First-principles data

| Compound | Symmetry | Case | Theory | Remark | Result |
|---|---|---|---|---|---|
| monoclinic La₂PtGa | P2₁/m | (100) face, film thickness 17.1 Å | r²SCAN+SOC | - | density of states within about 0.2 eV of the Fermi energy 0.858 states/eV per atom |
| monoclinic Sc₃Cu₄Ge₄ | C2/m | - | DFT-r2SCAN | - | density of states within about 0.4 eV of the Fermi energy 0.237 states/eV per atom |
| tetragonal WRu₂ | I4₁/amd | (001) face, film thickness 17.6 Å | DFT-HSE06 | - | work function Φ 5.04 eV |
| Ti2PtCuAl2 | P-6m2 | (11-20) surface, 8.7 Å film | EAM (force field) | - | surface energy per unit area 1.25 J m-2 |
| monoclinic Ag₉Cu₉Al₁₆In₂ | Cm | near pair | DFT-HSE06 | doubtful: it includes the strain energy of another functional's geometry | E_int of the pair (< 0 for attraction) -0.131 eV |
| trigonal SrIrRhO₆ | P312 | V_O (q = 0), 27-atom supercell, referenced to the pure elements | DFT-PBEsol | doubtful | E_form 2.48 eV |
| triclinic Ag₂CdGeTeS₃ | P1 | - | DFT-r2SCAN | - | me* 0.14 m_e |
| tetragonal Ba₂YTaO₆ | - | (100) face, film thickness 11.8 Å | DFT-r2SCAN | - | ionization potential 5.78 eV |
| IrNi4 | I4/m | - | PET-OMat-S (machine-learned potential) | - | compression modulus 221 GPa |
| monoclinic SrV₂O₆ | C2/m | - | DFT-PBEsol | - | ΔEf -2.63 eV atom⁻¹ |
| tetragonal YZrN₂ | P4/mmm | (110) face, film thickness 4.7 Å | TM | doubtful: it includes the strain energy of another functional's geometry | surface energy per unit area 1.49 J m-2 |
| Mo2CoRh5 | Amm2 | - | MACE-MPA-0 (machine-learned potential) | - | volume 13.9 Å3/atom |
| avogadrite (KBF4) | Pnma | (010) surface, 8.2 Å film | DFT-HSE06 | - | theoretical direct band gap 9.287 eV |
| Sc6Ga2O | Fm-3m | neutral Sc vacancy, 36-atom cell | HISS | - | density of states within about 0.4 eV of the Fermi energy 0.761 states/eV per atom |
| orthorhombic Zr₃SiN | Cmcm | (100) face, film thickness 5.1 Å | DFT-HSE06 | doubtful: it includes the strain energy of another functional's geometry | surface energy per unit area 2.39 J m-2 |
| Cd3ZnS4 | P3m1 | neutral Cd vacancy (site 1 of 6), 48-atom cell | r²SCAN+D3(BJ)-ATM | doubtful: the moment doesn't fit the electron count, so bands are partly filled on this k-mesh | net μ_spin per cell 0.705 μB; maximum local spin moment 0.142 μB |